WC gives CaZnSO in Pmm2 (remark: doubtful: the cell and its end members may not have kept one structure) a mixing enthalpy with respect to Pmmn CaZnO<sub>2</sub> and Pmmn CaZnS<sub>2</sub> of 225.7 meV per atom.